According to rev-vdW-DF2, atomic Si on the Nb(110) surface (1.6 Si atoms/nm², most stable site) has a height of the silicon atom over the uppermost atoms of the pristine surface of 1.69 Å, a Si–Nb nearest-neighbour distance of 2.49 Å and an AIM atomic charge q_Si of -0.65 e.